Computed values

Ge–O bond cleavage in Ge(OGeH3)2(OH)-OGeH3 (a cluster model of GeO2) by F⁻ in aqueous solution, microsolvated by 3 extra waters, 1 mol/L etchant, associative route by ωB97M-V/SMD//B3LYP-D4 (remark: this method missed its lab check; in ωB97M-V/SMD it lies below a neighboring minimum, so is no barrier from that side) -> Gibbs energy of the third transition state relative to the separated reactants (Ge-O breaks, 25 °C) 66.7 kJ/mol
aqueous cleavage of the Si-Si bond of SiF-Si at a corner of a ten-atom cage cut from silicon and capped with H, as on a (111) face (a cluster model of silicon) by acid hydrolysis with H3O⁺, microsolvated by 3 extra waters, 1 mol/L etchant, associative route by LC-ωPBE-D3(BJ)/SMD//B3LYP-D4 (remark: this method missed its lab check; in ωB97M-V/SMD it lies below a neighboring minimum, so is no barrier from that side; probably too high, as the hydronium must stay beside the bond) -> Gibbs energy of the third transition state relative to the separated reactants (2 H transfers, 25 °C) 178.1 kJ/mol
aqueous cleavage of the Ge-Ge bond of Ge(OGeH3)3-GeH3 (a cluster model of germanium under its native oxide) by F⁻, microsolvated by 3 extra waters, 1 mol/L etchant, associative route by ωB97M-V/SMD//B3LYP-D4 (remark: this method missed its lab check; the vibrations don't confirm a saddle) -> Gibbs energy of the third transition state relative to the separated reactants (Ge-O forms, 25 °C) 129.5 kJ/mol
Al-N bond breaking by HF2⁻(aq) in AlN modeled as an Al(OH)F(H2O)-NHAl(OH)2(H2O) cluster, extra explicit waters: 3, etchant: 1 M, path: new group binds to the metal first by r2SCAN-D4/SMD//B3LYP-D4 (remark: this method missed its lab check; no saddle was found, so a constrained structure stands in for it; includes the metal's uptake of water; the metal may hold too few waters; forms with a further bridge, which can be much lower, were left out) -> Gibbs energy of the third transition state relative to the separated reactants (Al-N breaks, 25 °C) -35.8 kJ/mol
H3PO4/H3O⁺ etching step on Si(OH)2-O in the Si(OH)2O(SiH2O)4 ring model of SiO2, cleaving its Si-O bond in water, 3 additional explicit water molecules, 1 M preassociated etchant, associative pathway by PBE0-D3(BJ)/SMD//B3LYP-D4 (remark: this method missed its lab check; in ωB97M-V/SMD it lies below a neighboring minimum, so is no barrier from that side; the vibrations don't confirm a saddle) -> Gibbs energy of the third transition state relative to the separated reactants (Si-O breaks, 25 °C) 61.8 kJ/mol
wet-chemical oxidation of the Ge-Si bond in SiGe (GeH3-SiH3 cluster) by F⁻-containing aqueous H2O2, stepwise oxidation mechanism, with 3 additional explicit waters, etchant as a preformed complex at 1 M by ωB97M-V/C-PCM//B3LYP-D4 (remark: this method missed its lab check; no saddle was found, so a constrained structure stands in for it; in ωB97M-V/SMD it lies below a neighboring minimum, so is no barrier from that side) -> Gibbs energy of the third transition state relative to the separated reactants (Si-O forms, 25 °C) 44.6 kJ/mol
the aqueous cleavage of the Si-O bond of Si(OH)2F-OSiH3 (a cluster model of SiO2) by H3PO4, 1 further explicit water, etchant at 1 mol/L, associative path by PBE0-D3(BJ)/SMD//B3LYP-D4 (remark: this method missed its lab check; in ωB97M-V/SMD it lies below a neighboring minimum, so is no barrier from that side) -> Gibbs energy of the third transition state relative to the separated reactants (Si-O breaks, 25 °C) 51.8 kJ/mol
attack of aqueous OH⁻ on the SiGe cluster model SiF3-Si(SiH3)(GeH3)2 with cleavage of the Si–Si bond, microsolvated by 3 extra waters, 1 mol/L etchant, associative route by r2SCAN-D4/SMD//B3LYP-D4 (remark: this method missed its lab check; in ωB97M-V/SMD it lies below a neighboring minimum, so is no barrier from that side) -> Gibbs energy of the third transition state relative to the separated reactants (H transfer, 25 °C) -45.9 kJ/mol
aqueous-phase Zr–O bond breaking by the HF2⁻ anion in zirconium silicate modeled by the ZrF3-OSi(OH)3 cluster, extra explicit waters: 3, etchant: 1 M, path: new group binds to the metal first by ωB97M-V/C-PCM//B3LYP-D4 (remark: this method missed its lab check; in ωB97M-V/SMD it lies below a neighboring minimum, so is no barrier from that side; includes the metal's uptake of water; the metal may hold too few waters; forms with a further bridge, which can be much lower, were left out) -> Gibbs energy of the third transition state relative to the separated reactants (H transfer, 25 °C) -163.9 kJ/mol
oxidation of the Ge–Si bond in the SiGe cluster model GeHF2-SiH3 by H2O2 in aqueous solution, 3 additional explicit water molecules, 1 M etchant, stepwise oxidation by ωB97M-V/C-PCM//B3LYP-D4 (remark: this method missed its lab check) -> Gibbs energy of the third transition state relative to the separated reactants (Ge-O forms, O-O breaks and 2 H transfers, 25 °C) 77.5 kJ/mol
Si–H bond scission by OH⁻(aq) in the Si(OSiH3)3–H cluster representing the native oxide of Si, microsolvated by 3 extra waters, 1 mol/L etchant, associative route by PBE0-D3(BJ)/SMD//B3LYP-D4 (remark: this method missed its lab check; in ωB97M-V/SMD it lies below a neighboring minimum, so is no barrier from that side) -> Gibbs energy of the third transition state relative to the separated reactants (H transfer, 25 °C) 13.3 kJ/mol
Si–C bond-breaking reaction of SiF3-C(SiH3)3 (a cluster modeling SiC or SiCO) with F⁻ in water, microsolvated by 3 extra waters, 1 mol/L etchant, associative route by ωB97M-V/SMD//B3LYP-D4 (remark: this method missed its lab check; no saddle was found, so a constrained structure stands in for it) -> Gibbs energy of the third transition state relative to the separated reactants (Si-C breaks, 25 °C) 74.6 kJ/mol
the aqueous cleavage of the Si-O bond of SiF3-OSi(OH)F2 (a cluster model of SiO2) by water (helped by H3PO4), 3 further explicit waters, etchant at 1 mol/L, associative path by ωB97M-V/SMD//B3LYP-D4 (remark: this method missed its lab check; in ωB97M-V/SMD it lies below a neighboring minimum, so is no barrier from that side) -> Gibbs energy of the third transition state relative to the separated reactants (H transfer, 25 °C) 30.6 kJ/mol